Calculated properties

GeTiO4 (space group P-421m, No. 113), (100) slab, 6.8 Å film
functional: PBE
surface energy: 0.7 J/m²

C40 CrSi2 (space group P6222), (0001) surface, 4.2 Å film
functional: PBE
remark: doubtful
surface energy: 1.9 J/m²

fcc Ti, (001) slab, 8.2 Å film
functional: PW91
remark: doubtful: it includes the strain energy of another functional's geometry
surface energy: 1.6 J/m²
observed: Ti (phase not stated): mean surface energy = 1.69 J/m² (solid-vapor, at the melting point)

PbGe (space group R-3m), (11-20) surface, 5.1 Å film
functional: PBE
remark: doubtful: it includes the strain energy of another functional's geometry
surface energy: 0.3 J/m²

cuprite-type Ag2O, (111) slab, 5.6 Å film
functional: SevenNet-l3i5 (machine-learned potential)
surface energy: 0.4 J/m²

Zn2GeS4 (space group I-42m, No. 121), (101) slab, 4.7 Å film
functional: PET-MAD-S 1.6 (machine-learned potential)
surface energy: 0.4 J/m²

L12-ordered PtFe3, (111) slab, 6.5 Å film
functional: MACE-MPA-0 (machine-learned potential)
surface energy: 1.8 J/m²

β-Si3N4, (0001) slab, 7.3 Å film
functional: PBEsol
surface energy: 2.9 J/m²
observed: Si3N4 (phase not stated): mean surface energy = 1.8 J/m² (clean powder surface)

B1 SrO, (001) slab, 13.0 Å film
functional: rigid-ion Morse (force field)
surface energy: 0.6 J/m²

CuAl (space group P4/mmm, No. 123), (110) slab, 6.2 Å film
functional: RPBE+D3
remark: doubtful: it includes the strain energy of another functional's geometry
surface energy: 1.6 J/m²

RuPd2NiGe2 (space group P-4m2, No. 115), (001) slab, 12.8 Å film
functional: LDA
remark: doubtful: it includes the strain energy of another functional's geometry
surface energy: 1.5 J/m²

CdZn4Se5 (space group R3m), (11-20) surface, 8.2 Å film
functional: PET-OMat-S (machine-learned potential)
surface energy: 0.3 J/m²